Computed values

Formula	Symmetry	Method	Remark	Energy of mixing from In2PSb and In2AsSb in the P3m1 structure [meV/atom]
ordered InAs0.125P0.375Sb0.5	P3m1	PBE+D3(BJ)	doubtful: it includes the strain energy of another functional's geometry	-0.029